crystal, symmetry, system, theory, remark, mean electron effective mass [m_e]
monoclinic C4H8N2O4, No. 12, -, rVV10, doubtful, 1.82
triclinic C3 I6, No. 2, -, SOGGA, -, 0.94
monoclinic Ba1 Pb2 Sr1 Te4, No. 10, -, LDA, -, 0.19
cubic Cs2 I6 Li1 Y1, No. 225, uniaxially strained by +1% along [110], MS-PBEl, doubtful, 1.27
triclinic C16H10HgN4O2, No. 2, at 2 GPa, HSE06+D3(BJ), -, 0.71
rhombohedral Bi1 F6 In1, No. 148, -, r2SCAN, -, 0.66
monoclinic Bi1 Cs1 K1 La1 S4, No. 10, -, HSE06, doubtful, 0.44
tetragonal Al1 O6 Pb2 Ta1, No. 123, -, MS2, doubtful, 0.42
trigonal silver aluminium sulfide (AgAlS2), No. 156, strained +3% in shear between [1-100] and [0001], HSE06, -, 0.22
Rb2TaNbO6, Imm2, +1.12% shear strain between [010] and [100], HSE06, -, 0.56
rhombohedral Ga6 In1 Sb7, No. 146, -, r2SCAN, -, 0.02
hexagonal Ba2 Bi1 Li2 Sb1, No. 187, strained +1.5% in shear between [0001] and [11-20], LDA, doubtful, 0.30
rhombohedral Be1 S1 Te3 Zn3, No. 160, -, LDA, -, 0.24
orthorhombic Mg3 Mo1 N4, No. 31, (010) in-plane biaxial strain of +0.75%, MS-B86bl, doubtful, 2.63
monoclinic Al3 As1 Ga2 Sb4, No. 8, -, mBJ, doubtful, 0.19
triclinic Cu3 Na3 P2 S6 Se2, No. 1, -, optB88-vdW, -, 0.31